With r2SCAN+rVV10, we obtain for C14H24FeKN8 (I4/m) a closest C–H contact distance of 1.08 angstrom, a closest C–N contact distance of 1.17 angstrom, a closest Fe–C contact distance of 1.93 angstrom and a closest K–N contact distance of 2.89 angstrom. Calculations on Cs2Li2GeS4 (P-1) with r2SCAN+rVV10 yield a closest Ge–S contact distance of 2.17 angstrom, a closest Li–S contact distance of 2.38 angstrom and a closest Cs–S contact distance of 3.41 angstrom. Calculations on K4ScPu3Te8 (R-3m) with r2SCAN+rVV10 yield a closest Sc–Te contact distance of 3.00 angstrom, a closest Pu–Te contact distance of 3.14 angstrom and a closest K–Te contact distance of 3.46 angstrom. Calculations on MgInSb (Pnma) with r2SCAN+rVV10 yield a closest Mg–Sb contact distance of 2.84 angstrom and a closest In–Sb contact distance of 3.10 angstrom.